With r2SCAN+rVV10, we obtain for cesium lanthanum magnesium telluride (CsLaMgTe3) [Cmcm] an effective electron mass in the a direction of 0.37 m_0, an effective mass of electrons along the crystallographic b axis of 1.1 m_0 and an effective electron mass in the c direction of 1.2 m_0.

With r2SCAN+rVV10 shifted to the HSE06 gap, we obtain for lithium thallium mercury sulfide (LiTlHg2S4) [I-42m] a static refractive index n(0) of 2.64, a clamped-ion dielectric permittivity ε(∞) of 6.96, an optical constant n at 589 nm of 2.85, a zero-frequency electronic birefringence Δn(0) of 0.010, an optical birefringence at 589 nm of 0.046 and an energy at which direct absorption first reaches 1 per micrometre of 1.36 eV.

With r²SCAN, we obtain for radium palladium sulfide (RaPd2S4) [P21/m] an energy offset between the first and second valence bands of 0.14 eV.

With r²SCAN, we obtain for the Ir-Sn compound IrSn2 [Cmce] an ε2 at 0.5 eV excluding the intraband (Drude) term of 49, an ε2 at 0.75 eV excluding the intraband (Drude) term of 35, an ε2 at 1 eV excluding the intraband (Drude) term of 23, an ε2 at 1.25 eV excluding the intraband (Drude) term of 18, an ε2 at 1.5 eV excluding the intraband (Drude) term of 17 and an ε2 at 2 eV excluding the intraband (Drude) term of 12.

Calculations on Sr2AgIn [P21/m] with r²SCAN yield a plasma energy ħω_p of 2.66 eV, an rms electron group velocity at EF of 3.70 ×10⁵ m/s, a product of resistivity and mean free path of 29.7 ×10⁻¹⁶ Ω m², a minimum plasma energy ħω_p of 1.48 eV, a maximum plasma energy ħω_p of 4.01 eV and a resistivity–mean free path product along the best axis of 14.5 ×10⁻¹⁶ Ω m².

Calculations on the Ti-Pd-Cu compound TiPd2Cu [Pmmn] with r²SCAN yield an ε2 at 0.5 eV excluding the intraband (Drude) term of 42, an ε2 at 0.75 eV excluding the intraband (Drude) term of 28, an ε2 at 1 eV excluding the intraband (Drude) term of 22, an ε2 at 1.25 eV excluding the intraband (Drude) term of 21, an ε2 at 1.5 eV excluding the intraband (Drude) term of 27 and an ε2 at 2 eV excluding the intraband (Drude) term of 28.

Calculations on ZnNiVO(PO4)2 [Pnma] with r2SCAN+U yield an energy offset ΔE to the next same-spin valence band of 0.00 eV.

Calculations on CdPb2O2At2 [C2/m] with r2SCAN+rVV10 yield an effective mass of holes in the b direction of 0.25 m_0, a hole effective mass at 12 degrees from the direction perpendicular to the ab plane of 1.7 m_0 and a valence-band hole effective mass at an angle of 12° to a of 7.0 m_0.

With r2SCAN+rVV10, we obtain for cesium sodium strontium chloride (CsNaSrCl4) [P21/m] an energy offset between the first and second valence bands of 0.09 eV.

With r²SCAN, we obtain for the Mn-Co-Rh-Ga compound MnCoRhGa [F-43m] a mean net atomic charge of Mn from Bader analysis of 0.72 e, a mean net atomic charge of Co from Bader analysis of -0.13 e, a mean net atomic charge of Rh from Bader analysis of -0.96 e and a mean net atomic charge of Ga from Bader analysis of 0.37 e.

Calculations on yttrium vanadium boride (YVB4) [Pbam] with r²SCAN yield an average interband contribution to Im(ε) in the 800–2500 nm range of 26.

With r²SCAN, we obtain for nickel selenide (Ni2Se3) [R-3c] a largest sphere-integrated spin magnetic moment of 0.32 Bohr magnetons.